According to GGA-PBEsol, the band of the wag of OH2 bonded to La (mixed with the rock of OH2 bonded to La; one mode per cell) at the reacting site before the step La-O-H* + HfCl4 → La-O-HfCl3* + HCl (earlier: LaCp3 binds at O-H and loses Cp as CpH, then H2O replaces the grafted group's Cp with OH, releasing CpH (twice)) on low-cristobalite SiO2(101) (single-silanol coverage: 4.9 nm⁻²) (1.6 nm² cell) (remark: not checked against measurements; other bonds also changed, which the equation doesn't show; less sure, as it couples to atoms that were held; rough, from few k-points) has an IIR per cell (in-plane, x + y) of 370 km/mol.